We ran r2SCAN on r2SCAN+rVV10 geometries on an O atom (bonded to C, and to Hf of the surface) of intact adsorbed HCHO on hydroxylated monoclinic HfO2(-111), with 2.3 terminal OH and 2.3 bridging OH per nm² (coverage 0.76 per nm²) (remark: a bond of the surface opens) and found that its ground-state QTAIM charge of O is -1.25 e, its final-state partial charge on O from Bader analysis, including the charge of the core hole is -0.71 e and its Bader electrons gained by the adsorbate upon core-hole creation (overestimates the charge transfer) is 0.35.

When an O atom (neighbours Ga at 1.88 Å (which has 5 O), In at 2.07 Å (5 O), In at 2.22 Å (6 O); 3.53 Å from the defect) at an O vacancy (charge +2; the missing O was bonded to 2 In and 1 Ga; nearest metals Ga at 2.6 Å, In at 2.6 Å, In at 2.8 Å, In at 3.2 Å and In at 3.4 Å) in amorphous In-Ga-O with In:Ga = 2:1 (broadened by 1 eV, energy scale aligned to the experimental peak of ZnO) is calculated with LAK with a full core hole on r2SCAN geometries (remark: such values missed their lab check; a learned potential made the glass; includes a lasting rearrangement of the glass), the O K-edge absorption onset at a cross section of 0.25 Mb is 531.44 eV, the O K-edge XAS centroid (528–548 eV) is 538.40 eV, the O K-edge XANES peak energy (peak 1 of 4) is 533.6 eV, the O K-edge XAS peak position (peak 2 of 4) is 536.7 eV, the oxygen K-edge NEXAFS peak position (3rd peak out of 4) is 539.0 eV and the E_peak (O K-edge XAS, peak 4 of 4) is 546.7 eV.

When the dissociation of adsorbed HfNF3 into adsorbed HfNF2 and F on the Hf/N-terminated HfN(100) surface is calculated with harmonic transition-state theory on RPBE//rev-vdW-DF2, the log10 of the forward rate constant in s⁻¹ at 200 °C is 0.0, the log10 of the forward rate constant in s⁻¹ at 300 °C is 2.2, the log10 of the forward rate constant in s⁻¹ at 400 °C is 3.8 and the base-10 logarithm of the per-site reverse rate constant in s⁻¹ at 300 °C and unit coverages is 5.7.

When the F-H pair (F_N–H_i) in wurtzite gallium mononitride (N↑ − N↓ equivalent to 0 μB at q = +3 and 1 μB at q = +2) is calculated with DD-r2SCAN (remark: one charge is never the lowest (negative U); the pair isn't bound at some charges; one vibration describes it poorly; from an extrapolated curve; such values missed their lab check), the Huang–Rhys factor S for relaxation in charge state +2 from the geometry of charge state +3 is 33.

When zinc blende GaN with Ca on 25% of the cation sites and Nb on 12.5% of the cation sites (stress-free, one quasi-random Ga30Ca12Nb6N48 cell) is calculated with DFT-LDA (remark: the same calculation in HSE06 missed its lab check), the calculated band gap E_g (counting any defect levels) is 1.13 eV.

We ran HSE06 hybrid DFT on a Sb antisite on the Ga site (SbGa) in zincblende gallium(III) antimonide [F-43m] (ground-state configuration in each charge state) (remark: not checked against measurements) and found that its relaxation volume in charge state +2 with the Fermi level at the valence band maximum is 20.2 Å^3, its relaxation volume ΔV_rel of the +2 charge state, Fermi energy at the conduction band edge is 69.3 Å^3, its formation energy shift per percent of tensile biaxial (001) strain, q = +2, at E_F = E_V is -78 meV/% and its linear coefficient of E_f(ε) for uniaxial stress in the [110] direction, ε > 0 in tension, charge state +2, ε_F at the VBM is -38 meV/%.

We ran r2SCAN+rVV10 on rescaled rev-vdW-DF2 geometries on substitutional Ir at the Si site 4.4 Å below the Co/Si-terminated CoSi(100) surface (remark: the same calculation in rev-vdW-DF2 missed its lab check on pure metals; the slab may have a lower magnetic state; the clean slab may be magnetic) and found that its formation energy of substitutional Ir on the Si site (referenced to the elemental solids) is 2.77 eV.

When a Ti atom (in C6H15O3Ti; bonded to 3 O, and to 2 O of the surface) of the adsorbed product of the step O-H* + Ti(OEt)4 → O-Ti(OEt)3* + EtOH on surface-hydroxylated anatase TiO2(001) (4.7 OH_t/nm²) (areal coverage of 0.78 per square nanometer) is calculated with HSE06 ΔSCF on r2SCAN+rVV10 geometries (remark: not checked against measurements; the real surface's full reconstruction is left out; the product may have lower forms; less sure for a transition metal in a compound), the core-level Ti 2p3/2 binding-energy shift (relative to Ti bonded to 4 O in gaseous Ti(OEt)4) is 0.49 eV.